- Ga₂MnPt (P4/mmm): MACE-MPA-0 (machine-learned potential) (remark: not the ground state) volume 14 Å³/atom
- In3NP2 (P3m1), +1.6% biaxial strain in the (0001) plane: revTPSS volume 23 Å³/atom
- Ni₃PdPt₄ (I4/mmm), (110) biaxial strain, ε = +0.5%: EAM (force field) volume 13 Å³/atom
- Bi₂O₄Sr (C2/m), (100) biaxial strain, ε = -3%: HSE06+D3 volume 18 Å³/atom